m-hafnium(IV) oxide, nearest-neighbor $\mathrm{V_{O}}$–$\mathrm{Ti_{Hf}}$ pair, on the O site with 3 Hf neighbours at a mean 2.08 Å, net spin 0 μB at charge +2 and 1 μB at charge +1
functional: r2SCAN
remark: such energies were too low in their lab check
vertical emission energy if radiative (electron capture at charge +2): 1.14 eV
vertical photoionization energy (electron release from charge +1): 2.97 eV